DFT results

At the rev-vdW-DF2 level, TiSnSe3 (titanium tin selenide) [Pnma] shows a magnetic moment per atom of 0.00 μ_B/atom.

According to r2SCAN+rVV10, Ti2MnNiGe2 (titanium manganese nickel germanide) [P21/m] has a magnetic moment per atom of 0.00 μ_B/atom.